Simulation summary

* K3MnBr5 (I4/mcm): r2SCAN+U+rVV10 shifted to the HSE06 gap lowest photon energy with direct absorption coefficient α_dir ≥ 1 μm⁻¹ 4.93 eV, calculated absorption onset relative to the band gap 0.20 eV, lowest photon energy with direct absorption coefficient α_dir ≥ 10 μm⁻¹ 5.06 eV, coefficient of direct absorption for 589 nm light 0.00 per μm, photovoltaic efficiency limit of a 0.5 μm film from direct optical transitions 0.0 %
* CuS₂O₇ (No. 2): r2SCAN shifted to the HSE06 gap lowest photon energy with direct absorption coefficient α_dir ≥ 1 μm⁻¹ 4.26 eV, calculated absorption onset relative to the band gap 0.01 eV, lowest photon energy with direct absorption coefficient α_dir ≥ 10 μm⁻¹ 4.90 eV, coefficient of direct absorption for 589 nm light 0.00 per μm, photovoltaic efficiency limit of a 0.5 μm film from direct optical transitions 0.0 %
* BeFr₂Te₂ (No. 72): r2SCAN+rVV10 shifted to the HSE06 gap lowest photon energy with direct absorption coefficient α_dir ≥ 1 μm⁻¹ 3.00 eV, calculated absorption onset relative to the band gap 0.26 eV, lowest photon energy with direct absorption coefficient α_dir ≥ 10 μm⁻¹ 3.34 eV, coefficient of direct absorption for 589 nm light 0.00 per μm, photovoltaic efficiency limit of a 0.5 μm film from direct optical transitions 4.3 %
* Cs2KTl3Cl6 (C2/m): r2SCAN+rVV10 shifted to the HSE06 gap lowest photon energy with direct absorption coefficient α_dir ≥ 1 μm⁻¹ 4.82 eV, calculated absorption onset relative to the band gap 0.33 eV, lowest photon energy with direct absorption coefficient α_dir ≥ 10 μm⁻¹ 5.14 eV, coefficient of direct absorption for 589 nm light 0.00 per μm, photovoltaic efficiency limit of a 0.5 μm film from direct optical transitions 0.0 %
* PN₄H₈I (No. 125): r2SCAN+rVV10 shifted to the HSE06 gap lowest photon energy with direct absorption coefficient α_dir ≥ 1 μm⁻¹ 5.42 eV, calculated absorption onset relative to the band gap 0.21 eV, lowest photon energy with direct absorption coefficient α_dir ≥ 10 μm⁻¹ 6.60 eV, coefficient of direct absorption for 589 nm light 0.00 per μm, photovoltaic efficiency limit of a 0.5 μm film from direct optical transitions 0.0 %
* Ba2SrTeO6 (R-3): r2SCAN shifted to the HSE06 gap lowest photon energy with direct absorption coefficient α_dir ≥ 1 μm⁻¹ 5.90 eV, calculated absorption onset relative to the band gap 0.62 eV, lowest photon energy with direct absorption coefficient α_dir ≥ 10 μm⁻¹ 6.36 eV, coefficient of direct absorption for 589 nm light 0.00 per μm, photovoltaic efficiency limit of a 0.5 μm film from direct optical transitions 0.0 %
* CsBiGeS4 (P21/c): r2SCAN+rVV10 shifted to the HSE06 gap lowest photon energy with direct absorption coefficient α_dir ≥ 1 μm⁻¹ 2.90 eV, calculated absorption onset relative to the band gap 0.32 eV, lowest photon energy with direct absorption coefficient α_dir ≥ 10 μm⁻¹ 3.43 eV, coefficient of direct absorption for 589 nm light 0.00 per μm, photovoltaic efficiency limit of a 0.5 μm film from direct optical transitions 5.4 %
* OsLi₄H₆ (No. 167): r2SCAN shifted to the HSE06 gap with spin–orbit coupling lowest photon energy with direct absorption coefficient α_dir ≥ 1 μm⁻¹ 4.10 eV, calculated absorption onset relative to the band gap 0.37 eV, lowest photon energy with direct absorption coefficient α_dir ≥ 10 μm⁻¹ 4.70 eV, coefficient of direct absorption for 589 nm light 0.00 per μm, photovoltaic efficiency limit of a 0.5 μm film from direct optical transitions 0.1 %
* PuSr₂NaO₆ (No. 14): r2SCAN shifted to the HSE06 gap lowest photon energy with direct absorption coefficient α_dir ≥ 1 μm⁻¹ 3.62 eV, calculated absorption onset relative to the band gap 0.20 eV, lowest photon energy with direct absorption coefficient α_dir ≥ 10 μm⁻¹ 3.74 eV, coefficient of direct absorption for 589 nm light 0.00 per μm, photovoltaic efficiency limit of a 0.5 μm film from direct optical transitions 0.8 %
* Cs4CaZn3F12 (R-3m): r2SCAN shifted to the HSE06 gap lowest photon energy with direct absorption coefficient α_dir ≥ 1 μm⁻¹ 8.67 eV, calculated absorption onset relative to the band gap 1.01 eV, lowest photon energy with direct absorption coefficient α_dir ≥ 10 μm⁻¹ 9.15 eV, coefficient of direct absorption for 589 nm light 0.00 per μm, photovoltaic efficiency limit of a 0.5 μm film from direct optical transitions 0.0 %
* HfAg₂SrF₈ (No. 47): r2SCAN shifted to the HSE06 gap lowest photon energy with direct absorption coefficient α_dir ≥ 1 μm⁻¹ 5.74 eV, calculated absorption onset relative to the band gap 1.28 eV, lowest photon energy with direct absorption coefficient α_dir ≥ 10 μm⁻¹ 6.45 eV, coefficient of direct absorption for 589 nm light 0.00 per μm, photovoltaic efficiency limit of a 0.5 μm film from direct optical transitions 0.0 %
* LaTiSiO5 (C2/c): r2SCAN+U shifted to the HSE06 gap lowest photon energy with direct absorption coefficient α_dir ≥ 1 μm⁻¹ 3.85 eV, calculated absorption onset relative to the band gap 0.84 eV, lowest photon energy with direct absorption coefficient α_dir ≥ 10 μm⁻¹ 4.09 eV, coefficient of direct absorption for 589 nm light 0.00 per μm, photovoltaic efficiency limit of a 0.5 μm film from direct optical transitions 1.0 %
* K₂CaSi₂O₈C (No. 182): r2SCAN shifted to the HSE06 gap lowest photon energy with direct absorption coefficient α_dir ≥ 1 μm⁻¹ 6.98 eV, calculated absorption onset relative to the band gap 1.23 eV, lowest photon energy with direct absorption coefficient α_dir ≥ 10 μm⁻¹ 8.64 eV, coefficient of direct absorption for 589 nm light 0.00 per μm, photovoltaic efficiency limit of a 0.5 μm film from direct optical transitions 0.0 %
* C₁₀H₁₆O₅ (No. 2): r2SCAN+rVV10 shifted to the HSE06 gap lowest photon energy with direct absorption coefficient α_dir ≥ 1 μm⁻¹ 6.00 eV, calculated absorption onset relative to the band gap 0.18 eV, lowest photon energy with direct absorption coefficient α_dir ≥ 10 μm⁻¹ 7.98 eV, coefficient of direct absorption for 589 nm light 0.00 per μm, photovoltaic efficiency limit of a 0.5 μm film from direct optical transitions 0.0 %
* Fe₂TlNaCl₈ (No. 12): r2SCAN+U+rVV10 shifted to the HSE06 gap lowest photon energy with direct absorption coefficient α_dir ≥ 1 μm⁻¹ 3.38 eV, calculated absorption onset relative to the band gap 0.05 eV, lowest photon energy with direct absorption coefficient α_dir ≥ 10 μm⁻¹ 3.53 eV, coefficient of direct absorption for 589 nm light 0.00 per μm, photovoltaic efficiency limit of a 0.5 μm film from direct optical transitions 1.7 %
* Na₂ScCO₇P (No. 11): r2SCAN shifted to the HSE06 gap lowest photon energy with direct absorption coefficient α_dir ≥ 1 μm⁻¹ 6.58 eV, calculated absorption onset relative to the band gap 0.03 eV, lowest photon energy with direct absorption coefficient α_dir ≥ 10 μm⁻¹ 7.31 eV, coefficient of direct absorption for 589 nm light 0.00 per μm, photovoltaic efficiency limit of a 0.5 μm film from direct optical transitions 0.0 %
* C9H21Bi (Pc): r2SCAN+rVV10 shifted to the HSE06 gap lowest photon energy with direct absorption coefficient α_dir ≥ 1 μm⁻¹ 4.70 eV, calculated absorption onset relative to the band gap 0.00 eV, lowest photon energy with direct absorption coefficient α_dir ≥ 10 μm⁻¹ 4.80 eV, coefficient of direct absorption for 589 nm light 0.00 per μm, photovoltaic efficiency limit of a 0.5 μm film from direct optical transitions 0.0 %
* C₁₆H₂₄CoKO₁₀ (No. 146): r2SCAN+rVV10 shifted to the HSE06 gap lowest photon energy with direct absorption coefficient α_dir ≥ 1 μm⁻¹ 5.59 eV, calculated absorption onset relative to the band gap 0.01 eV, lowest photon energy with direct absorption coefficient α_dir ≥ 10 μm⁻¹ 5.59 eV, coefficient of direct absorption for 589 nm light 0.00 per μm, photovoltaic efficiency limit of a 0.5 μm film from direct optical transitions 0.0 %
* Al₂SeSBr₂ (No. 8): r2SCAN+rVV10 shifted to the HSE06 gap lowest photon energy with direct absorption coefficient α_dir ≥ 1 μm⁻¹ 4.70 eV, calculated absorption onset relative to the band gap 0.58 eV, lowest photon energy with direct absorption coefficient α_dir ≥ 10 μm⁻¹ 5.36 eV, coefficient of direct absorption for 589 nm light 0.00 per μm, photovoltaic efficiency limit of a 0.5 μm film from direct optical transitions 0.0 %
* RbYSe2 (R-3m): r2SCAN+rVV10 shifted to the HSE06 gap lowest photon energy with direct absorption coefficient α_dir ≥ 1 μm⁻¹ 3.62 eV, calculated absorption onset relative to the band gap 0.85 eV, lowest photon energy with direct absorption coefficient α_dir ≥ 10 μm⁻¹ 3.66 eV, coefficient of direct absorption for 589 nm light 0.00 per μm, photovoltaic efficiency limit of a 0.5 μm film from direct optical transitions 0.6 %
* AlNbO4 (I41md): r2SCAN shifted to the HSE06 gap lowest photon energy with direct absorption coefficient α_dir ≥ 1 μm⁻¹ 4.39 eV, calculated absorption onset relative to the band gap 0.73 eV, lowest photon energy with direct absorption coefficient α_dir ≥ 10 μm⁻¹ 4.83 eV, coefficient of direct absorption for 589 nm light 0.00 per μm, photovoltaic efficiency limit of a 0.5 μm film from direct optical transitions 0.0 %
* AgPbBF₆ (No. 1): r2SCAN shifted to the HSE06 gap with spin–orbit coupling lowest photon energy with direct absorption coefficient α_dir ≥ 1 μm⁻¹ 4.76 eV, calculated absorption onset relative to the band gap 0.08 eV, lowest photon energy with direct absorption coefficient α_dir ≥ 10 μm⁻¹ 5.78 eV, coefficient of direct absorption for 589 nm light 0.00 per μm, photovoltaic efficiency limit of a 0.5 μm film from direct optical transitions 0.0 %
* NpLi₂Na₂O₄ (No. 12): r2SCAN shifted to the HSE06 gap lowest photon energy with direct absorption coefficient α_dir ≥ 1 μm⁻¹ 3.58 eV, calculated absorption onset relative to the band gap 0.47 eV, lowest photon energy with direct absorption coefficient α_dir ≥ 10 μm⁻¹ 4.16 eV, coefficient of direct absorption for 589 nm light 0.00 per μm, photovoltaic efficiency limit of a 0.5 μm film from direct optical transitions 1.8 %
* BaV2TeO8 (P21/c): r2SCAN shifted to the HSE06 gap lowest photon energy with direct absorption coefficient α_dir ≥ 1 μm⁻¹ 4.04 eV, calculated absorption onset relative to the band gap 0.16 eV, lowest photon energy with direct absorption coefficient α_dir ≥ 10 μm⁻¹ 4.24 eV, coefficient of direct absorption for 589 nm light 0.00 per μm, photovoltaic efficiency limit of a 0.5 μm film from direct optical transitions 0.0 %